PBEsol+SOC gives K2PdC2 (P-3m1) (on the lattice of Rb2PdC2) (remark: doubtful) a hole mass (harmonic mean over directions) of 0.721 m_e.

MACE-MPA-0 (machine-learned potential) gives ScInSe₃ (Cm, #8) a lowest optical phonon at the zone centre (negative if imaginary) of 39.97 cm⁻¹.

MACE-MPA-0 (machine-learned potential) gives CsBiO₂ (P4mm, #99) (remark: without LO-TO splitting) a highest zone-center phonon frequency of 299 cm-1.

PBE+D4 predicts that HgZnTe₂ (R3m, #160) (under biaxial strain of +3.6% in the (11-20) plane) (remark: without LO-TO splitting) has a highest zone-center phonon frequency of 175 cm-1.